DFT results

According to ωB97X-D3(BJ), gaseous TaOI⁻ (doublet, anion of: iodooxotantalum) has a Ta–O separation of 1.726 Å, a Ta–I separation of 2.745 Å and an I–Ta–O angle of 126 degrees.